Computed values

formula & symmetry & case & theory & remark & DOS within ~0.2 eV of E$_{F}$ [states/eV per atom] \\
\hline
tetragonal B1 La1 N1 Pt1 & #129 & (100) surface plane, 7.6 Å film & HSE & - & 0.348 \\
SrPtIn & P-62m & (10-10) surface, 13.1 Å film & r²SCAN & doubtful & 0.520 \\